Calculated properties

GGA-PBE gives B₂CoFe₃ (110) (Fmm2) (7.2 Å film) a magnetic moment of 1.23 μB per atom.
HSE06@PBE gives SSn₂Te (010) (Cm) (4.3 Å film) a calculated smallest direct gap of 1.819 eV.
r²SCAN gives Bi₃GeSbTe₇ (P3m1) a calculated widest gap near the Fermi level of 0.651 eV and a calculated gap between filled and empty levels of 0.651 eV.
HSE03 gives the (010) surface of SnGe2Te3 (Cm) (6.4 Å film) a calculated band gap of 0.73 eV.
r2SCAN+rVV10 predicts that a substitutional In impurity at the Ge site (InGe) (4-fold site) in Al₄BaGe₄Zr (P2/m) (25% In) has a density of states within about 0.4 eV of the Fermi level of 0.374 states/eV per atom.
MACE-MPA-0 (machine-learned potential) predicts that Al₂CoCu (P4/mmm) has a volume of 12.3 Å³ per atom.
PET-OMat-S+D3(BJ) (machine-learned potential) gives WSeTe (P-3m1) a formation energy of -0.29 eV per atom.
PET-OMAD-S (machine-learned potential) predicts that rock-salt InP (110) (Fm3̄m) (9.8 Å film) has a surface energy of 0.78 J/m². When InP (F-43m) is measured, the surface energy is 0.86 J/m² ((110) face, fracture surface energy).